Compound & Symmetry & Case & Theory & Remark & Result \\
\hline
Au4InSnSb2 & I4/mmm & (100) surface, 14.1 Å film & PBEsol & doubtful & density of states within about 0.2 eV of the Fermi level 0.485 states/eV per atom \\
YSc3In2N6 & P2/m & C at the N position (CN) (next to 4 In and 2 Sc), sublattice concentration 1/12 & HSE06 & - & calculated widest gap near the Fermi level 0.716 eV; calculated gap between filled and empty levels 0.000 eV; net spin moment of the cell 1 μB; largest spin moment on one atom 0.298 μB \\
CaPtIn6 & P4/mmm & - & r2SCAN & - & density 7.553 g/cm³; mean distance to the nearest neighbour 2.871 Å; mean distance from Pt to its 8 nearest neighbours 2.787 Å \\
CaRuBN & P4/nmm & C substituting for N, 1 in 8 & r2SCAN & - & density of states within about 0.4 eV of the Fermi level 0.528 states/eV per atom \\
W2GeSi3 & P21/m & (100) face, 9.1 Å slab & HSE03+SOC & doubtful: it includes the strain energy of another functional's geometry & surface energy 2.46 J/m² \\
Zn2SSe & Pmn21 & - & HSE06 & - & volume 21.5 Å³ per atom \\
AgCd2GaO4 & I-42m & - & PBEsol & - & density of states within about 0.2 eV of the Fermi level 0.276 states/eV per atom \\
Sr4PbSe5 & I4/m & (100) surface, 14.7 Å film & HISS+SOC & - & calculated smallest direct gap 2.124 eV \\
Nb6NiAu & Pm-3 & - & AM05 & - & density of states within about 0.4 eV of the Fermi level 1.183 states/eV per atom \\
ScAsSe & Pnma & N at the Se position (NSe), sublattice concentration 1/8 & r2SCAN & - & calculated gap between filled and empty levels 0.000 eV \\
Sc3Ir2Cu & Cmmm & (100) face, 9.1 Å slab & LDA & - & density of states within about 0.2 eV of the Fermi level 0.568 states/eV per atom \\
Cs2PbCl2Br2 & I4/mmm & - & HSE06 & - & formation energy -1.70 eV per atom \\
Li3Hg2In3Se3S5 & P1 & - & TPSS & doubtful: it includes the strain energy of another functional's geometry & energy of mixing from Li3Hg2In3Se8 and Li3Hg2In3S8 in the P-4 structure 6.466 meV/atom \\
CrPt6Ni & P4/mmm & neutral Cr vacancy (VCr), 32-atom simulation cell, with respect to the elemental phases & PBEsol & doubtful: the cell isn't fully relaxed & formation energy 1.67 eV \\
Mg6Sn2O & P-3m1 & - & SevenNet-l3i5 (machine-learned potential) & - & elastic constant C44 18.60 GPa; highest zone-centre vibration of the computed cell 407.1 cm⁻¹; Poisson's ratio (Hill average) 0.379; longitudinal speed of sound in a polycrystal 4.764 km/s; transverse speed of sound in a polycrystal 2.107 km/s; elastic Debye temperature 265.3 K \\
Ta4NiPt3Si4 & P-43m & - & mBEEF & - & volume 16.5 Å³ per atom \\